Calculations on Cr on Hf's site in monoclinic HfO2 in P21/c (charge -1, 3 unpaired electrons) with PBEsol yield a d(Cr–O) to the closest O atom of 1.91 angstrom, a bond-stretching force constant k between Cr and its nearest O neighbor of 7.3 eV/Å², a distance between Cr and its 2nd closest neighboring O atom of 1.93 angstrom, a Cr–O stretching force constant for the 2nd nearest O atom of 7.2 eV/Å², a distance between Cr and its 3rd closest O neighbor of 2.02 angstrom and a Cr–O stretching force constant for the 3rd nearest O atom of 1.8 eV/Å².